First-principles data

Crystal  Symmetry  System  Theory  Remark  Isotropic ³¹P hyperfine coupling a [MHz]  Axial ³¹P hyperfine coupling b (A∥ = a + 2b) [MHz]
low quartz (SiO2)  -  complex of a fluorine substitutional on oxygen and a phosphorus substitutional on silicon (FO–PSi), charge -1, spin 1/2, about C1 symmetry, nucleus: P with 3 O at 1.62 to 1.74 Å and 1 Si at 2.47 Å, part of the defect and with the most spin  r2SCAN on HSE06 geometries  this charge is never the stable one; the isotropic part lacks core polarization  824  120
GaP  -  gallium–phosphorus divacancy (VGa–VP), charge +1, spin 1/2, about Cs symmetry, nucleus: P with 4 Ga at 2.36 to 2.38 Å, 3.86 Å from the atom with the most spin, mean of 2 alike  HSE06  the isotropic part lacks core polarization  33.6  17.8
InP  -  phosphorus-site vacancy (VP), charge +2, spin 1/2, about C3v symmetry, nucleus: P with 4 In at 2.55 to 2.56 Å, 6.27 Å from the atom with the most spin, mean of 6 alike  PBEsol on HSE06 geometries  this charge is never the stable one; the isotropic part lacks core polarization; in a test radical the isotropic part was over 25% off the all-electron value  13.5  1.13
4H-SiC  P6_3mc, #186  complex of a phosphorus substitutional on carbon and the hydrogen interstitial (P_{C}–H_{i}), 4H polytype, charge +1, spin 1/2, on the hexagonal site of C, about Cs symmetry, nucleus: P with 1 H at 1.72 Å and 4 Si at 2.15 to 2.18 Å, part of the defect, 1.72 Å from the atom with the most spin  PBEsol on HSE06 geometries  this charge is never the stable one; the isotropic part lacks core polarization; in a test radical the isotropic part was over 25% off the all-electron value  146  20.4
beta-Si3N4  P63/m  P on Si's site next to P on Si's site, charge +1, spin 1/2, about C1 symmetry, nucleus: P with 4 N at 1.68 to 2.08 Å, part of the defect and with the most spin  HSE06  this charge is never the stable one; the isotropic part lacks core polarization  3190  150
alpha-Al2O3  -  phosphorus substitutional on aluminum (PAl), charge -1, spin 1/2, about C3 symmetry, nucleus: P with 3 O at 1.88 to 1.90 Å, part of the defect and with the most spin  r2SCAN on HSE06 geometries  the isotropic part lacks core polarization  -114  331
sinoite (Si2N2O)  -  phosphorus substitutional on silicon (PSi), charge -2, spin 1/2, about C1 symmetry, nucleus: P with 1 O at 1.63 Å and 1 N at 1.76 Å, part of the defect and with the most spin  r2SCAN on HSE06 geometries  this charge is never the stable one; the isotropic part lacks core polarization  421  297